First-principles data

| formula | system | method | remark | defect-induced initial-state ΔEB(Si 2p) for one atom at a distance of 4.2 Å from the defect center [eV] | defect-induced initial-state ΔEB(Si 2p) for one atom at a distance of 4.5 Å from the defect center [eV] |
|---|---|---|---|---|---|
| model structure 4 for the SiO2-on-Si(001) system | Si dangling bond (backed by three O) with added F (charge 0; 4.0 Å into the amorphous SiO2 from the interface; nearest its centre are F at 0.8 Å, Si at 0.8 Å and O at 2.0 Å) in a stack | PBEsol on HSE06 geometries | atoms' shifts narrowly missed their lab check; one small model of the interface | -0.04 | 0.04 |